Simulation summary

formula	space group	case	theory	formation energy without structural relaxation [eV]	total magnetic moment change ΔM [Bohr magnetons]
Ru5Si3	Pbam	neutral Ru vacancy, site 4g at 0.16 0.27 0, Ru-rich	DFT-r2SCAN	1.68	0.0